[hybrid DFT (HSE06)] cubic O3SrTi, platinum interstitial (Pt_{i}) (remark: a lower state may be missing; this method missed its lab check on levels): emission width at 300 K (electron capture at charge +3) = 0.70 eV
[hybrid DFT (HSE06)] trigonal FOY, potassium atom occupying an yttrium lattice site (K_{Y}) (remark: a charge may not be stable): emission width at 300 K (electron capture at charge -1) = 0.71 eV
[DD-RSH-CAM] tetragonal AlInP2 (P-4m2), germanium atom occupying an indium lattice site (Ge_{In}) (remark: a lower state may be missing; this method missed its lab check on levels): emission width at 300 K (hole capture at charge 0) = 0.27 eV
[hybrid DFT (HSE06)] tetragonal AlGaSb2 (P-4m2), ruthenium atom occupying a gallium lattice site (Ru_{Ga}), ordered phase of the alloy: emission width at 300 K (electron capture at charge +1) = 0.22 eV